Crystal  Space group  Theory  Average distance d_avg from As to the 3 nearest atoms [Å]  Average distance d_avg from P to the 3 nearest atoms [Å]
BiAs2PS6  Pm  r2SCAN+D3(BJ)  2.388  2.251
monoclinic Au4Ca4As3P  Cm, #8  PBEsol  2.535  2.453
monoclinic Zn2La2AsP  C2/m, #12  r2SCAN  2.430  2.347